First-principles data

Within r2SCAN, LaNi3Pd2 [P6/mmm] is found to have a mean Bader basin volume (La) of 19.9 Å³, a mean Bader basin volume (Ni) of 14.0 Å³ and a mean Bader basin volume (Pd) of 16.9 Å³.